Calculated properties

Q: What does PW6B95-D3(BJ)//ωB97X-D3(BJ) give for the gas-phase ligand exchange HfH2(CH3O)2 + BH3 → HfH3(CH3O) + BH2OCH3 (remark: not checked against measurements)?
A: The reaction enthalpy at 298 K is 46.7 kJ/mol.

Task: estimate the PW6B95-D3(BJ)//ωB97X-D3(BJ) result for the gas-phase abstraction Mo((CH3)3CN)2(N(CH3)2)2 + CH3 → Mo(CH3C(CH2)(CH3)N)((CH3)3CN)(N(CH3)2)2 + CH4 (remark: the same calculation in ωB97M-V missed its lab check on transition metals' reaction enthalpies; a species has a lower, rearranged form).
Answer: reaction enthalpy at 298 K -13.5 kJ/mol

Task: estimate the ωB97M-V//ωB97X-D3(BJ) result for the gas-phase formation of V(SiHCl<sub>2</sub>)Cl<sub>3</sub> and HCl from VCl<sub>4</sub> and SiH<sub>2</sub>Cl<sub>2</sub> by silylation (remark: not checked against measurements).
Answer: reaction enthalpy at 298 K 91.7 kJ/mol, Gibbs energy of reaction at 100 °C and 1 bar 93.2 kJ/mol, Gibbs energy of reaction at 200 °C and 1 bar 94.7 kJ/mol, Gibbs energy of reaction at 300 °C and 1 bar 96.1 kJ/mol and Gibbs energy of reaction at 400 °C and 1 bar 97.7 kJ/mol

Task: estimate the ωB97M(2)//PBE0-D3(BJ) result for the gas-phase reaction CHCCHCCO → CHCCHC + CO (remark: not checked against measurements; a species has a lower, rearranged form).
Answer: reaction enthalpy at 298 K 393.6 kJ/mol

Task: estimate the ωB97M-V//ωB97X-D3(BJ) result for the homogeneous gas-phase protolytic reaction between InClI<sub>2</sub> and HI producing InI<sub>3</sub> and HCl.
Answer: reaction enthalpy at 298 K -26.8 kJ/mol, Gibbs energy of reaction at 100 °C and 1 bar -21.4 kJ/mol, Gibbs energy of reaction at 200 °C and 1 bar -19.8 kJ/mol, Gibbs energy of reaction at 300 °C and 1 bar -18.2 kJ/mol and Gibbs energy of reaction at 400 °C and 1 bar -16.5 kJ/mol

Q: What does ωB97M-V//ωB97X-D3(BJ) give for the vapor-phase conversion of WCl<sub>5</sub> and Ga(CH<sub>3</sub>)<sub>3</sub> into W(CH<sub>3</sub>)Cl<sub>4</sub> and Ga(CH<sub>3</sub>)<sub>2</sub>Cl by exchange of ligands (remark: not checked against measurements; strong spin-orbit coupling is left out)?
A: The reaction enthalpy at 298 K is -62.1 kJ/mol, the Gibbs energy of reaction at 100 °C and 1 bar is -65.7 kJ/mol, the Gibbs energy of reaction at 200 °C and 1 bar is -67.3 kJ/mol, the Gibbs energy of reaction at 300 °C and 1 bar is -69.0 kJ/mol and the Gibbs energy of reaction at 400 °C and 1 bar is -70.7 kJ/mol.

Q: What does PBE0-D3(BJ)//ωB97X-D3(BJ) give for the gas-phase protolysis MoHCp(CO)3 + HCl → MoCpCl(CO)3 + H2 (remark: the same calculation in ωB97M-V missed its lab check on transition metals' reaction enthalpies)?
A: The reaction enthalpy at 298 K is -16.8 kJ/mol.

Q: What does PBE0-D3(BJ)//ωB97X-D3(BJ) give for the vapor-phase conversion of ReF<sub>6</sub> and Zn(C<sub>2</sub>H<sub>5</sub>)<sub>2</sub> into Re(C<sub>2</sub>H<sub>5</sub>)F<sub>5</sub> and Zn(C<sub>2</sub>H<sub>5</sub>)F by exchange of ligands (remark: not checked against measurements; strong spin-orbit coupling is left out)?
A: The reaction enthalpy at 298 K is -42.5 kJ/mol.

Q: What does r²SCAN-D4//ωB97X-D3(BJ) give for the gas-phase ligand exchange MoO2I2 + Al(N(CH3)2)3 → MoO2(N(CH3)2)I + Al(N(CH3)2)2I (remark: not checked against measurements)?
A: The reaction enthalpy at 298 K is -59.9 kJ/mol.

Task: estimate the PBE0-D3(BJ)//ωB97X-D3(BJ) result for the gas-phase silylation Ni(Me-amd)2 + Si2H6 → Ni(Me-amd)(SiH3) + SiH3N(C(CH3)(NCH3))(CH3) (Me-amd: N,N'-dimethylacetamidinate) (remark: not checked against measurements).
Answer: reaction enthalpy at 298 K 60.9 kJ/mol

Q: What does PBE0-D3(BJ)//ωB97X-D3(BJ) give for the gas-phase abstraction Ru(acac)3 + OH → Ru(CH3C(O)CHC(CH2)O)(acac)2 + H2O (acac: acetylacetonate) (remark: the same calculation in ωB97M-V missed its lab check on transition metals' reaction enthalpies)?
A: The reaction enthalpy at 298 K is -106.4 kJ/mol.

Task: estimate the PBE0-D3(BJ)//ωB97X-D3(BJ) result for the gas-phase silylation Ru(CH<sub>2</sub>CHCH<sub>2</sub>)<sub>2</sub>(cod) + Si<sub>2</sub>H<sub>6</sub> → Ru(CH<sub>2</sub>CHCH<sub>2</sub>)(SiH<sub>3</sub>)(cod) + SiH<sub>3</sub>CH<sub>2</sub>CHCH<sub>2</sub> (cod: 1,5-cyclooctadiene) (remark: not checked against measurements).
Answer: reaction enthalpy at 298 K 19.6 kJ/mol

Q: What does PBE0-D3(BJ)//ωB97X-D3(BJ) give for the gas-phase protolysis NbF5 + PH3 → Nb(PH2)F4 + HF (remark: the same calculation in ωB97M-V missed its lab check on transition metals' reaction enthalpies)?
A: The reaction enthalpy at 298 K is 108.2 kJ/mol.

Q: What does PBE0-D3(BJ)//ωB97X-D3(BJ) give for the gas-phase protolysis Ti(N(CH<sub>3</sub>)<sub>2</sub>)4 + HI → Ti(N(CH<sub>3</sub>)<sub>2</sub>)3I + HN(CH<sub>3</sub>)<sub>2</sub> (remark: the same calculation in ωB97M-V missed its lab check on transition metals' reaction enthalpies)?
A: The reaction enthalpy at 298 K is -107.4 kJ/mol.

Q: What does PW6B95-D3(BJ)//ωB97X-D3(BJ) give for the gas-phase reaction CoCp2 + SiF(OSiH3)3 → CoCpF + Si(OSiH3)3(cyclo[CHCHCHCHCH]) (second reactant: a molecular model of a fluoride; surface modeled: silica) (remark: not checked against measurements)?
A: The reaction enthalpy at 298 K is 186.4 kJ/mol.

Q: What does ωB97M-V//ωB97X-D3(BJ) give for the gas-phase protolysis Pt(CH3)(cod)(OH) + H2O → Pt(cod)(OH)2 + CH4 (cod: 1,5-cyclooctadiene) (remark: this method missed its lab check on transition metals' reaction enthalpies)?
A: The reaction enthalpy at 298 K is -8.1 kJ/mol, the Gibbs energy of reaction at 100 °C and 1 bar is -2.7 kJ/mol, the Gibbs energy of reaction at 200 °C and 1 bar is -1.3 kJ/mol, the Gibbs energy of reaction at 300 °C and 1 bar is 0.1 kJ/mol and the Gibbs energy of reaction at 400 °C and 1 bar is 1.6 kJ/mol.

Task: estimate the CCSD(T)//ωB97X-D3(BJ) result for the vapor-phase conversion of HfF<sub>4</sub> and BBr<sub>3</sub> into HfBrF<sub>3</sub> and BBr<sub>2</sub>F by exchange of ligands (remark: not checked against measurements).
Answer: reaction enthalpy at 298 K -43.7 kJ/mol

Task: estimate the PW6B95-D3(BJ)//ωB97X-D3(BJ) result for the gas-phase ligand exchange BHCl2 + BH3 → BH2Cl + BH2Cl (remark: not checked against measurements).
Answer: reaction enthalpy at 298 K -11.0 kJ/mol

Task: estimate the r²SCAN-D4//ωB97X-D3(BJ) result for the gas-phase ligand exchange Ru(MeCp)2 + Al(CH3)3 → Ru(MeCp)(CH3) + Al(MeCp)(CH3)2 (remark: not checked against measurements).
Answer: reaction enthalpy at 298 K 291.4 kJ/mol

Task: estimate the r²SCAN-D4//ωB97X-D3(BJ) result for the gas-phase silylation Co(Me-amd)2 + SiH4 → Co(Me-amd)(SiH3) + HMe-amd (HMe-amd: N,N'-dimethylacetamidine, Me-amd: N,N'-dimethylacetamidinate) (remark: not checked against measurements).
Answer: reaction enthalpy at 298 K 117.1 kJ/mol

Task: estimate the PBE0-D3(BJ)//ωB97X-D3(BJ) result for the gas-phase protolysis Co(acac)2 + (CH3)2NNH2 → Co(CH3N(CH3)NH)(acac) + Hacac (Hacac: acetylacetone (enol), acac: acetylacetonate) (remark: the same calculation in ωB97M-V missed its lab check on transition metals' reaction enthalpies; a ground state's spin is unsure).
Answer: reaction enthalpy at 298 K 128.9 kJ/mol

Task: estimate the PW6B95-D3(BJ)//ωB97X-D3(BJ) result for the vapor-phase conversion of GeCl<sub>4</sub> and In(CH<sub>3</sub>)<sub>3</sub> into GeCl<sub>3</sub>CH<sub>3</sub> and In(CH<sub>3</sub>)<sub>2</sub>Cl by exchange of ligands (remark: not checked against measurements).
Answer: reaction enthalpy at 298 K -114.3 kJ/mol

Task: estimate the PBE0-D3(BJ)//ωB97X-D3(BJ) result for the gas-phase protolysis Nb(N(CH<sub>3</sub>)<sub>2</sub>)5 + HCl → Nb(N(CH<sub>3</sub>)<sub>2</sub>)4Cl + HN(CH<sub>3</sub>)<sub>2</sub> (remark: the same calculation in ωB97M-V missed its lab check on transition metals' reaction enthalpies).
Answer: reaction enthalpy at 298 K -105.3 kJ/mol

Task: estimate the PW6B95-D3(BJ)//ωB97X-D3(BJ) result for the gas-phase protolysis Rh(CH2CHCH2)(CO)2 + PH3 → Rh(PH2)(CO)2 + CH3CHCH2 (remark: the same calculation in ωB97M-V missed its lab check on transition metals' reaction enthalpies).
Answer: reaction enthalpy at 298 K 65.7 kJ/mol